Simulation summary

Cl-terminated Si(110), reaction SiH4(g) + Cl* → SiH3* + HCl(g) (exchange with a surface group; the two bonds swap partners) at a surface Si atom, 1.25 nm² cell by r2SCAN+rVV10 (remark: not checked against measurements; includes the strain of a crowded layer) -> activation barrier relative to the adsorbed state 3.61 eV, transition-state energy relative to the separated reactants 3.45 eV, energy barrier of the reverse surface reaction, from adsorbed products 2.97 eV, overall barrier height, largest energy difference between any state and a later, higher one, counting desorption 3.61 eV
amorphous SiO2 with a surface OH density of 4.1 nm⁻², etch step (*O)3SiF + ClF3(g) → (*O)2SiF2 + *OClF2 (ClF3 breaking the Si-O back bond), at the Si that starts bonded to F at 1.59, O at 1.60, O at 1.61 and O at 1.63 Å, whose 1.63 Å bond breaks, 1.45 nm² cell by HSE06-D3(BJ)//r2SCAN+rVV10 with a ωB97M-V cluster correction (remark: r2SCAN+rVV10 missed its lab check on barriers; a lower path may exist; one patch of a glass that a learned potential made; one site of one small amorphous model; the reference surface relaxed to a lower form; the surface is metastable, as it has a lower form) -> activation barrier relative to the adsorbed reactants 1.02 eV, transition-state energy relative to the separated reactants 0.45 eV, back-reaction barrier 1.60 eV, effective barrier (largest energy rise from an earlier to a later state along the pathway) 1.02 eV